* (001)-oriented monoclinic NaCaSiTe3 surface (space group C2/m, no. 12): r²SCAN (remark: may be polar) surface formation energy 0.6 J/m2